Computed values

## Ru(0001) slab with an ordered (2×2) overlayer of O adatoms in threefold hcp positions (¼ monolayer), W atom (bonded to O and 4 Cl, and to O of the surface) of intact adsorbed WOCl4, θ = 0.99 nm⁻²
PBEsol ΔSCF on r²SCAN+rVV10 geometries results
remark: not checked against measurements; at best metastable, as a reacted form is lower; less sure for a transition metal in a compound
core-level W 4f7/2 binding-energy shift (relative to W bonded to O and 4 Cl in gaseous WOCl4, after adding the adsorbate-free surface's work function): -3.99 eV

## bixbyite indium oxide (space group Ia$\bar{3}$, No. 206), Ti$_\text{In}$-N$_\text{O}$, charge +3, spin 1/2, on the In site with 6 O at a mean 2.19 Å, about C1 symmetry, nucleus: In with 5 O at 2.11 to 2.18 Å, 2.63 Å from the atom with the most spin
DD-PBE0 on HSE06 geometries results
quadrupole coupling eQVzz/h of ¹¹⁵In: 287 MHz
net spin on the atom (in its Voronoi cell): 0.011 electrons

## H–Si(100)(2×1) with one Si–H bond per dimer atom, band of the symmetric C-H stretch of CH3 bonded to C (4 modes per cell) at the reacting site after the step Si-H* + Ir(acac)3 → Si-Ir(acac)2* + Hacac, in-plane cell area of 1.2 nm²
r²SCAN+rVV10 results
remark: not checked against measurements; the product may have lower forms
infrared intensity (per cell, field normal to the surface): 4.6 km/mol

## anatase TiO$_2$(001) hydroxylated to 4.7 terminal OH groups/nm², surface Ti atom (bonded to 5 O, and to Cl of the adsorbate; 1.6 Å below the adsorbate-free surface's top heavy atom; one of 2 alike) beside intact adsorbed SiCl4, θ = 0.78 nm⁻²
r²SCAN ΔSCF on r²SCAN+rVV10 geometries results
remark: its lab check passed, but had no case like this; the real surface's full reconstruction is left out; less sure for a transition metal in a compound
core-level Ti 2p3/2 binding-energy shift (relative to the substrate's own line): -0.06 eV
initial-state part of the Ti 2p3/2 shift (relative to the substrate's own line): -0.11 eV
final-state (screening) part of the Ti 2p3/2 shift (relative to the substrate's own line): 0.05 eV

## activated complex in the gas-phase abstraction reaction of Pt(CH$_3$)$_2$(CO)$_2$ with atomic oxygen that yields Pt(CH$_2$)(CH$_3$)(CO)$_2$ and OH, on the triplet potential energy surface
ωB97X-D3(BJ) results
magnitude of the imaginary frequency: 1220 cm-1
total Hirshfeld charge on the first reactant's atoms: 0.16 e
net spin population on the first reactant's atoms: 0.52

## cubic ordered In$_{0.25}$Al$_{0.75}$P (space group P$\bar{4}$3m, No. 215), N$_\text{P}$ defect, ordered alloy, chemical potentials referenced to the elemental phases
DFT-HSE06 results
remark: not checked against measurements
formation energy with Fermi level in mid gap: 0.59 eV
most stable charge with Fermi level in mid gap: 0.00 e
formation energy with Fermi level at valence band top (charge 0): 0.59 eV

## SiO$_2$(101) (α-cristobalite, 4.9 single silanols/nm²), band of the Si-O stretch of O bonded to Ru and Si (one mode per cell) at the reacting site after the step O-Ru(C5H5)* + H2O + H2O → O-Ru(OH)* + CpH + H2O (earlier: RuCp2 binds at O-H and loses Cp as CpH), in-plane cell area of 1.6 nm²
rev-vdW-DF2 results
remark: the product may have lower forms
mean length of the stretching bonds: 1.611 Å

## reaction MoH2Cp2* → MoH2(cyclo[CCHCHCHCH])(Cp)* + H* on Mo/Si-terminated tetragonal MoSi2(110)
harmonic transition-state theory on optB88-vdW//rev-vdW-DF2 results
remark: the same calculation in rev-vdW-DF2 missed its lab check on barriers; an adsorbate's ring lies on the surface, and has nearly left its metal
log10 of the backward rate constant in s⁻¹ (300 °C, per site at unit coverages): 3.2

## zinc blende Si$_{0.5}$Ge$_{0.5}$, V$_\text{Si}$-Ga$_\text{Si}$, an ordered alloy, charge 0, spin 1/2, about C1 symmetry, nucleus: Si with 4 Ge at 2.39 to 2.43 Å, 5.95 Å from the atom with the most spin
DD-PBE0 on HSE06 geometries results
net spin on the atom (in its Voronoi cell): 0.038 electrons

## HfSiO$_4$ glass, reaction Si-O + HBr → Si-Br + H-O of one molecule with one Si-O bond, for one 1.61 Å Si–O bond chosen for a low-energy transition state, attacked Si bonded to 4 O, leaving O bonded to 1 Si and 1 Hf with a bond angle of 109°
PBE0-D3(BJ) on r²SCAN+rVV10 geometries results
remark: the same calculation in r2SCAN+rVV10 missed its lab check on reaction energies; a learned potential made the glass; other bonds change too; the search is unsure in glasses with a metal; the attacked bond doesn't fully break
reaction energy (from the free gas and the empty glass, negative if favourable): 0.07 eV

## α-PbO2-type TiO2 with 4 P for Ti and 1 Ti vacancy in 12 formula units, relaxed to zero stress, lowest-energy configuration sampled
DFT (LDA) results
remark: the same calculation in r2SCAN+rVV10 missed its lab check; the rutile cell is partly reconstructed; the α-PbO2-type cell is probably only metastable; the α-PbO2-type cell is partly reconstructed; these methods wrongly put other TiO2 phases below rutile; the α-PbO2-type cell's phonons weren't tested
energy relative to the rutile phase: 189.2 meV per formula unit

## SiBr$_3$N(CH$_3$)$_2$* → N(CH$_3$)$_2$* + SiBr$_3$* on Si-terminated Mo$_5$Si$_3$(110)
harmonic transition-state theory on optB88-vdW//rev-vdW-DF2 results
remark: the same calculation in rev-vdW-DF2 missed its lab check on barriers; only an estimate, as no saddle converged; further bonds break past the saddle
log10 of the forward rate constant in s⁻¹ (200 °C): 12.4
log10 of the forward rate constant in s⁻¹ (300 °C): 12.3
log10 of the forward rate constant in s⁻¹ (400 °C): 12.3
log10 of the backward rate constant in s⁻¹ (300 °C, per site at unit coverages): 1.0
log10 of the reaction probability per collision from the gas (300 °C): -0.1

## freestanding HfO$_2$ membrane with ($\bar{1}$11) faces and 6 cation layers, derived from the monoclinic P21/c polymorph, clean film with 2 Nd on the Hf sublattice and 1 O vacancy per cell (A = 44 Å²), Nd in the second-outermost cation layer
one-shot HSE06 on r²SCAN+rVV10 orbitals and geometries results
remark: not checked against measurements; includes a move of the O vacancy to the surface; the k-mesh can miss a band edge; 4f levels left out
electron affinity (face near the dopants): 2.00 eV
theoretical band gap (counting any surface states): 5.49 eV

## hydroxylated alpha-Al$_2$O$_3$ (0001) carrying 15.3 × 10¹⁴ bridging OH/cm², band of the Si-O stretch of O bonded to two Al and Si (mixed with the bend of OH bonded to two Al; skeletal bend at Si bonded to three C and O; one mode per cell) at the reacting site before the step O-SiMe3* + AlMe3 → O-AlMe2* + SiMe4 (earlier: SiMe3(NMe2) binds at O-H and loses NMe2 as HNMe2), in-plane cell area of 1.4 nm²
DFT-PBEsol results
remark: not checked against measurements; rough, from few k-points
infrared intensity (per cell, summed over both in-plane directions): 68 km/mol

## cubic C (carbon) (space group Fd$\bar{3}$m, No. 227), V$_\text{C}$-Sn$_\text{C}$, ground-state configuration in each charge state
DFT-r2SCAN results
transition level above valence band (-1/-2): 2.71 eV
pressure coefficient of the transition level's height above the valence band (-1/-2): 4 meV/GPa
pressure coefficient of the transition level's depth below the conduction band (-1/-2): 1 meV/GPa

## first TS of the aqueous AlCl2(H2O)-SbH2 + HCl reaction (Al-Sb bond breaking, cluster model of AlSb), 3 further explicit waters, etchant at 1 mol/L, its parts already together, direct path with no adduct; at this point: H transfer
B3LYP-D4/C-PCM results
Al-Sb distance (bond to the leaving group): 2.660 Å
magnitude of the imaginary frequency: 675 cm-1